short-circuited TaN(111)/Hf<sub>0.5</sub>Zr<sub>0.5</sub>O<sub>2</sub>(001)/TaN(111) capacitor with a polar Pca2_1 film and Ta-terminated electrodes, 8 cation planes thick, ordered alloy, rock-salt TaN strained to fit the film, abrupt single-domain model, polarization counted from cubic fluorite, with 1/2 O removed and 1/2 N added for each outermost cation at its top interface, polarized away from the top interface; r2SCAN+rVV10 (remark: the same calculation in HSE06 missed its lab check; an electrode reconstructed); Φ<sub>n</sub> (P pointing away from the interface) 1.36 eV; φ<sub>Bn</sub> at the interface where P points from the film into the electrode 1.85 eV; Schottky barrier for holes Φ<sub>Bp</sub> (P away from the contact) 3.26 eV; hole barrier height for polarization directed toward the interface 2.77 eV
a shorted capacitor of polar (Pca21) Hf0.5Zr0.5O2 (001) between Ti-ended TiN(111) electrodes, 10 cation planes thick, ordered alloy, rock-salt TiN strained to fit the film, abrupt single-domain model, polarization counted from cubic fluorite; PBEsol with a finer k-mesh on r2SCAN+rVV10 geometries (remark: the same calculation in HSE06 missed its lab check; the film became distorted at an interface); φ<sub>Bn</sub> at the interface where P points from the film into the electrode 0.34 eV
a shorted capacitor of wurtzite Al0.86Sc0.14N (0001) between N-ended WN(0001) electrodes, 8 cation planes thick, ordered alloy with zigzag chains of the rarer cation, NiAs-type WN strained to fit the film, abrupt single-domain model; TASK on r2SCAN+rVV10 geometries (remark: the same calculation in HSE06 missed its lab check; an electrode reconstructed); Φ<sub>n</sub> (P pointing away from the interface) 3.58 eV; φ<sub>Bn</sub> at the interface where P points from the film into the electrode 3.96 eV; Schottky barrier for holes Φ<sub>Bp</sub> (P away from the contact) 0.99 eV; hole barrier height for polarization directed toward the interface 0.61 eV
short-circuited Fe(001)/KNbO<sub>3</sub>(001)/Fe(001) capacitor with a tetragonal P4mm film, 17 cation planes thick, ending in KO, bcc Fe strained to fit the film, abrupt single-domain model; HSE06 band edges on the r2SCAN+rVV10 line-up (remark: this method missed its lab check; sensitive to the k-mesh; carriers spilled into the film in r2SCAN+rVV10, so barriers and fields reflect a pinned band edge, not the interface); Φ<sub>n</sub> (P pointing away from the interface) 0.60 eV; φ<sub>Bn</sub> at the interface where P points from the film into the electrode -0.25 eV; Schottky barrier for holes Φ<sub>Bp</sub> (P away from the contact) 2.31 eV; hole barrier height for polarization directed toward the interface 3.16 eV